## monoclinic HfO2 (space group P21/c), Sn on Hf's site next to W on Hf's site, charge +1, spin 1/2, about C1 symmetry, nucleus: Hf with 7 O at 2.03 to 2.24 Å, 3.29 Å from the atom with the most spin
DD-PBE0 on HSE06 geometries results
Voronoi spin population of the atom: 0.001 electrons

## 4H-SiC (space group No. 186), Mg-P pair (Mg_Si–P_Si), 4H polytype, charge +1, spin 1, on the quasi-cubic site of Si and the quasi-cubic site of Si, about C1 symmetry, nucleus: Si with 4 C at 1.85 to 1.89 Å, 3.77 Å from the atom with the most spin
hybrid DFT (HSE06) results
Voronoi spin population of the atom: 0.000 electrons
s-projected spin magnetization within the atom's PAW sphere: -0.003 electrons
spin-up minus spin-down p occupation in the atom's PAW sphere: -0.007 electrons
d-orbital spin population in the atom's PAW sphere: 0.009 electrons

## diamond cubic Si (space group Fd-3m), Au on Si's site next to Ga on Si's site, charge -1, spin 1/2, about Cs symmetry, nucleus: Si with 4 Si at 2.36 Å, 3.83 Å from the atom with the most spin, mean of 2 alike
r2SCAN on HSE06 geometries results
Voronoi spin population of the atom: 0.033 electrons

## monoclinic ZrO2 (space group P21/c), Cl on O's site next to N on O's site, charge -1, spin 1/2, on the O site with 4 Zr at a mean 2.21 Å and the O site with 3 Zr at a mean 2.09 Å, about C1 symmetry, nucleus: Zr with 6 O at 2.10 to 2.28 Å and 1 Cl at 2.42 Å, with the most spin
PBEsol on HSE06 geometries results
Voronoi spin population of the atom: 0.295 electrons